Measurements on Zn2SiO4 (R-3) find a = 13.93, c = 9.31 Å (willemite). According to HSE06+D3, Zn2SiO4 [R-3] has a lattice constant a of 13.886 Å and a lattice constant c of 9.277 Å. In the lab, Sn2ZnSr2OS6 (P-421m) shows a = 9.664, c = 6.33 Å (tetragonal). According to HSE06+D3, Sn₂ZnSr₂OS₆ [No. 113] has a lattice constant a of 9.566 Å and a lattice constant c of 6.262 Å.